DFT results

DFT (r2SCAN) gives AuTi5N4 [R-3m] a bulk elastic modulus of 239 GPa.
DFT (r2SCAN) gives SrZnAsF [P4/nmm] (remark: no self-trapped carrier was found) a hole self-trapping energy of 0.00 eV.
DFT (r2SCAN) predicts that CaZnSn [P63mc] has a theoretical density of 5.26 g/cc, a formation energy ΔEcp relative to the most competing phases of -56 meV per atom, a cohesive energy Ec of 2.85 eV/atom and a Fermi-level density of states of 0.08 per eV per atom.
DFT (r2SCAN) gives He at an interstitial site in Hf2ZrSnN [Cmcm] (remark: in a cell of 20 atoms) a He binding energy (one added atom) of -3.03 eV and a relaxation volume of one He interstitial of 6.4 Å^3.
DFT (r2SCAN) gives the (111) face of UFeIr2 [P4/mmm] (remark: on (111), O next to U, H to Ir and U) an energy barrier for H2O dissociation from the molecularly adsorbed state (r²SCAN) of 0.35 eV, a final-state energy for H2O dissociation onto adjacent sites (r2SCAN) of -1.57 eV and a DFT-r2SCAN transition-state energy for bond cleavage in H2O of -0.474 eV.
r2SCAN, against HSE06's band edges predicts that Si on the Se site in Zn8Se7S [F-43m] has a donor CTL below the CB minimum of 1.80 eV, an acceptor level above the VBM of 1.26 eV and a deepest defect level measured from the nearest band edge of 1.21 eV.
DFT (r2SCAN) gives La9Al3N2 [P4/mmm] a bulk elastic modulus of 53 GPa.
DFT (r2SCAN) predicts that Ti5Si3 [P63/mcm] (no spin) has a formation energy of -0.80 eV/atom. Experiment gives Ti5Si3 (hexagonal, P63/mcm) a formation enthalpy of -579 kJ/mol.